RaN$_{2}$ in C2/c, monoclinic, +1.5% biaxial strain parallel to (010) / r2SCAN meta-GGA / longest Ra bond length in the first coordination shell 3.131 Å / strain perpendicular to the (010) plane -1.341 %
RaSr$_{2}$PdO$_{5}$ in Immm, orthorhombic, +0.8% uniaxial deformation along [010] / r2SCAN meta-GGA / longest Ra bond length in the first coordination shell 3.040 Å / mean transverse normal strain -0.169 %